| Crystal | Space group | Functional | Result |
|---|---|---|---|
| CdTe3 | Im-3m | r2SCAN+rVV10 | bulk modulus K 56 GPa |
| BaSrAuSb | P4/nmm | r2SCANh | calculated minimum direct band gap 1.52 eV; calculated density 6.86 g/cc; energy relative to competing phases 18 meV/atom |